First-principles data

DFT (LDA) run on LaCuAl3 (I4mm), on the lattice of LaAuAl3 finished: density of states within about 0.2 eV of the Fermi energy = 0.309 states/eV per atom
DFT-PBEsol run on Cu3Co5 (Fmm2), -1% equibiaxial strain in (010) finished: density of states within about 0.2 eV of the Fermi energy = 0.967 states/eV per atom, spin polarization around the Fermi energy = -66.93 %, largest on-site spin moment = 1.575 μ_B, direction-averaged in-plane stress σ_ip (positive for tension) = -4.335 GPa
revPBE run on NbInPb2O6 (Amm2) finished: m_h* (harmonic average over directions) = 0.805 m_e
DFT-r2SCAN run on AuCuSn2 (P-3m1), +1.6% biaxial strain in the (0001) plane finished: computed bandgap energy = 0.00 eV
LAK run on Al4AsSb3 (Cmmm) finished: density of states within about 0.2 eV of the Fermi energy = 0.428 states/eV per atom
DFT-PBE run on GeCSi2O8 (P3), at 5 GPa finished: average volume per atom = 13.1 Å^3/atom
DFT-PBEsol run on TiZrSr2O6 (Fm-3m) finished: lowest optical-branch frequency at the BZ center (negative for an imaginary mode) = -142.3 1/cm, orientationally averaged electronic relative permittivity ε_r,∞ = 5.355, n_avg (long-wavelength limit, mean over directions) = 2.314, optical birefringence (extraordinary minus ordinary) = 0.000
Stillinger-Weber (force field) run on Hg5S4Te (I-4m2) finished: compression modulus = 61 GPa
DFT-r2SCAN run on Ag3Ni2Co (Cm) finished: density of states within about 0.2 eV of the Fermi energy = 0.732 states/eV per atom, spin polarization around the Fermi energy = -57.73 %, largest on-site spin moment = 1.973 μ_B
rVV10 run on Mo4TaTi (Amm2), uniaxial [001] strain of +2.4% finished: density of states within about 0.2 eV of the Fermi energy = 0.664 states/eV per atom
GW (G0W0@PBE) run on GeSi5 (P3m1), (0001) biaxial strain, ε_∥ = +2.25%, ε_⊥ = 0 finished: computed bandgap energy = 0.95 eV
MACE-MPA-0 (machine-learned potential) run on InPdNa (F-43m), at 1.5 GPa finished: average volume per atom = 23.0 Å^3/atom
PBE+D3(BJ) run on Hf5S6Se4 (P3m1), -1% equibiaxial strain in (0001) finished: ε_⊥ (normal to the (0001) plane) = 0.407 %
r2SCAN+rVV10 run on Hf3SrBa2O9 (P-3m1) finished: average electron effective mass = 0.48 m_e
DFT-PBEsol run on In4Se3 (Pnnm), +2.4% biaxial strain in the (001) plane finished: E(ε) − E(0) = 4.582 meV atom⁻¹, direction-averaged in-plane stress σ_ip (positive for tension) = 1.086 GPa
r2SCAN+rVV10 run on TaAsF (P3m1), at the lattice parameters of TaPF finished: density of states within about 0.2 eV of the Fermi energy = 0.683 states/eV per atom, average Fermi velocity = 3.583 10⁵ m/s